Simulation summary

Ir(acac)(CO)₂ + H₂S → IrH(acac)(SH)(CO)₂ (gas-phase oxidative addition), acac: acetylacetonate by transition-state theory with Eckart tunneling on PBE0-D3(BJ)//ωB97X-D3(BJ) (remark: the same calculation in ωB97M-V missed its lab check on rates; may be far slower at low pressure) => log10 of the rate constant in cm³ molecule⁻¹ s⁻¹ (100 °C, high-pressure limit) -23.8, log10 of the rate constant in cm³ molecule⁻¹ s⁻¹ (200 °C, high-pressure limit) -21.6, log10 of the rate constant in cm³ molecule⁻¹ s⁻¹ (300 °C, high-pressure limit) -20.1, log10 of the rate constant in cm³ molecule⁻¹ s⁻¹ (400 °C, high-pressure limit) -19.0
a Ge dangling bond (backed by two Si and one Ge) near the interface of SiO2 on relaxed Si0.25Ge0.75(001), 1.4 Å into the Si0.25Ge0.75 from interface 1, total charge 0, reaction: Ge• + NH3 → Ge-NH2 + H by RPBE + transition-state theory with a kT/h prefactor (remark: one path at one site in one model; the released atom ends up bonded, not free; an end point may not be fully relaxed; the products have a lower arrangement; not checked against measurements) => log10 of the zero-point-corrected reverse rate per second (at 125 °C) 7.1, log10 of the zero-point-corrected reverse rate per second (at 400 °C) 9.7
amorphous Ga-Zn oxide (Ga:Zn = 1:2), O atom (bonded to 1 Ga and 2 Zn; to 1 Ga and 3 Zn without the defect; 3.29 Å from the defect) at an O vacancy holding one H (charge +1; as H on metal; the missing O was bonded to 3 Ga; nearest metals Ga at 1.8 Å, Ga at 1.9 Å, Ga at 2.5 Å, Zn at 3.4 Å and Zn at 3.6 Å) by HSE06 on r2SCAN geometries (remark: such values missed their lab check; a learned potential made the glass; includes a lasting rearrangement of the glass) => quadrupole coupling C_Q of ¹⁷O 5.77 MHz
a-InZnO (In:Zn = 1:5), O atom (bonded to 2 In and 3 Zn; to 2 In and 2 Zn without the defect; 3.20 Å from the defect) at an O vacancy (charge +2; the missing O was bonded to 2 In and 2 Zn; nearest metals Zn at 2.3 Å, Zn at 2.4 Å, In at 2.4 Å, In at 2.7 Å and Zn at 2.9 Å) by LAK on r2SCAN geometries (remark: such values missed their lab check; a learned potential made the glass) => quadrupole coupling C_Q of ¹⁷O -2.22 MHz
Al₂MgO₄ spinel [Fd-3m, #227], Rh dopant on a Mg site (Rh_Mg) by r2SCAN => distance from the Rh atom to its nearest neighbour, O (charge -3) 1.96 Å, displacement of the Rh atom from the lattice site (charge -3) 0.81 Å
polar orthorhombic (Pca21) ZrO₂ with Ge on 3.12% of the cation sites and Sn on 3.12% of the cation sites, stress-free, one quasi-random Zr30GeSnO64 cell by r2SCAN+rVV10 => mean Bader charge of Ge 2.51 e, mean Bader charge of Zr 2.69 e, mean Bader charge of Sn 2.59 e, mean Bader charge of O -1.34 e
yttrium aluminum garnet (Al₅Y₃O₁₂), Br dopant on an O site (Br_O), in the growth that favours it most, with chemical potentials relative to the elements of -2.37 eV for Br and -5.5 eV for O by r2SCAN with HSE06 band edges (remark: not checked against measurements) => formation energy with Fermi level at valence band top (charge +2) -1.48 eV, formation energy with Fermi level at valence band top (charge +1) -0.38 eV, formation energy with Fermi level at valence band top (charge -1) 11.57 eV, formation energy with Fermi level in mid gap 2.75 eV
Nb_2 cluster adsorbed on Al(111), lowest form found, unreacted with the surface by PBEsol (remark: the same calculation in r2SCAN+rVV10 missed its lab check) => binding energy per atom against isolated adatoms (positive if bound) 1.21 eV, energy to detach one atom as an isolated adatom 2.42 eV, energy per atom relative to the bulk metal 1.98 eV